Q: What does ωB97X-D3(BJ) give for the reaction of WO$_{2}$Cl$_{2}$ with HI to form WO$_{2}$ClI and HCl in the gas phase?
A: The ΔS‡ (298 K, 1 bar, singlet path, vs. separated reactants) is -145.5 J/(mol K) and the ZPE(TS) − ΣZPE(isolated reactants) for the singlet path is -2.0 kJ/mol.

Task: estimate the DFT-HSE06 result for V_O with 2 added H near the a-Al$_{2}$O$_{3}$/a-InGaZn$_{4}$O$_{7}$ interface (distance from interface 1 into the amorphous Al$_{2}$O$_{3}$: 1.9 Å) (remark: one site in one model; a lower structure may be missing; the passivant doesn't stay bonded at the defect; its depth differs with its charge; not checked against measurements).
Answer: interstitial-H binding energy (positive if bound) relative to 2 separate H_i 4.5 Å into amorphous Al$_{2}$O$_{3}$, Fermi energy at the a-InGaZn$_{4}$O$_{7}$ VBM -1.61 eV and E$_{B}$ (bound if positive) relative to 2 separate interstitial H atoms at 4.5 Å in a-Al$_{2}$O$_{3}$, for E$_{F}$ = E$_{midgap}$(a-InGaZn$_{4}$O$_{7}$) -1.61 eV